Computed values

(0001)-oriented InMg2N surface (space group P6_3/mmc), Mg-terminated, with N beneath | DFT-r2SCAN | work function: 3.5 eV